First-principles data

- Cl-covered GaN(0001) having three Cl atoms for each four uppermost Ga, reaction Ga* + Cl* + Hdmae(g) → Ga(dmae)* + HCl(g) (dmae = 2-dimethylaminoethoxide) at a top Ga atom (originally bonded to 3 N and 2 Cl), 1.05 nm² cell: r2SCAN+rVV10 (remark: not checked against measurements; the polar slab has an unscreened field) reaction energy of the ligand's uptake 0.10 eV
- HfF4(-111), reaction Hf(OCH3)2* + F* + Si(CH3)3(OCH3)(g) → Hf(OCH3)3* + SiF(CH3)3(g) at a top Hf atom (originally bonded to 6 F), 1.78 nm² cell: r2SCAN+rVV10 (remark: not checked against measurements; a state may be metastable) reaction energy of the ligand's uptake -0.26 eV
- bare CoO(100), reaction Co* + Hhfac(g) → Co(hfac)* + H* (on O) at a top Co atom (originally bonded to 5 O), 1.42 nm² cell: RPBE//r2SCAN+rVV10 (remark: not checked against measurements) reaction energy of the ligand's uptake 0.44 eV
- amorphous ZrF4, reaction Zr(OCH3)2* + F* + CH3OH(g) → Zr(OCH3)3* + HF(g) at a top Zr atom (originally bonded to 6 F), 1.39 nm² cell: r2SCAN+rVV10 (remark: not checked against measurements; a state may be metastable; one site of one small amorphous model) reaction energy of the ligand's uptake 0.29 eV
- α-AlF3(01-12) at the pentacoordinated surface site, reaction Al(CH3COO)2* + F* + CH3COOH(g) → Al(CH3COO)3* + HF(g) at a top Al atom (originally bonded to 5 F), 1.92 nm² cell: rev-vdW-DF2//r2SCAN+rVV10 (remark: not checked against measurements; a state may be metastable) reaction energy of the ligand's uptake 0.78 eV
- CoCl2(10-14) carrying one additional CoCl2 formula unit, reaction Co(acac)* + Cl* + Hacac(g) → Co(acac)2* + HCl(g) at the added Co atom (originally bonded to 4 Cl), 1.49 nm² cell: r2SCAN+rVV10 (remark: not checked against measurements) reaction energy of the ligand's uptake 0.10 eV
- SnF4 (001) surface, reaction Sn(CH3COO)* + F* + CH3COOH(g) → Sn(CH3COO)2* + HF(g) at a top Sn atom (originally bonded to 6 F), 1.65 nm² cell: r2SCAN+rVV10 (remark: not checked against measurements) reaction energy of the ligand's uptake 0.04 eV
- NiF2 (110) surface, reaction Ni* + F* + HI(g) → NiI* + HF(g) at a top Ni atom (originally bonded to 5 F), 1.20 nm² cell: RPBE//r2SCAN+rVV10 (remark: not checked against measurements) reaction energy of the ligand's uptake -0.31 eV
- GaF3(01-12) at its fivefold site, reaction Ga* + CH3CN(g) → Ga(CH3CN)* at a top Ga atom (originally bonded to 5 F), 2.01 nm² cell: r2SCAN+rVV10 (remark: not checked against measurements) reaction energy of the ligand's uptake -1.90 eV
- fluorinated (111)-oriented slab of bixbyite Y2O3 with 3.1 × 10¹⁴ fluorine atoms per cm², reaction Y* + PMe3(g) → Y(PMe3)* at a top Y atom (originally bonded to 3 O and 3 F), 1.94 nm² cell: RPBE//r2SCAN+rVV10 (remark: not checked against measurements; a state may be metastable) reaction energy of the ligand's uptake 0.07 eV
- bare hexagonal La2O3(0001), reaction LaCl3* + pyridine(g) → LaCl3(py)* (py = pyridine) at a top La atom (originally bonded to 6 O), 1.20 nm² cell: RPBE//r2SCAN+rVV10 (remark: not checked against measurements; a state may be metastable) reaction energy of the ligand's uptake 0.68 eV
- NiCl2(10-14) with one added NiCl2 unit, reaction Ni* + TMEDA(g) → Ni(TMEDA)* (TMEDA = tetramethylethylenediamine) at the added Ni atom (originally bonded to 4 Cl), 1.44 nm² cell: RPBE//r2SCAN+rVV10 (remark: not checked against measurements; its electronic state is in doubt) reaction energy of the ligand's uptake -1.24 eV